DFT results

| Formula | Symmetry | System | Method | Remark | E_surf [J/m²] |
|---|---|---|---|---|---|
| orthorhombic CoLaB4(011) | Pbam | - | r²SCAN | - | 1.66 |
| monoclinic Rh3O4F(100) | Cm | - | r²SCAN | may be polar | 0.54 |
| monoclinic SnPb3AuKRbCs(010) | P2_1/m | - | r2SCAN+rVV10 | - | 0.33 |
| orthorhombic MoYO3(010) | Pnma | - | r2SCAN+U | may be polar | 1.90 |
| HfTiCr2Ge2 | P-62m | (0001) surface | r²SCAN | - | 1.97 |
| mackinawite (FeS) | P4/nmm | (001) surface | r²SCAN | - | 0.05 |
| LaPd5 | P6/mmm | (11-20) surface | r²SCAN | - | 1.41 |
| orthorhombic MoAlSiO5(001) | Pmc2_1 | - | r²SCAN | - | 0.99 |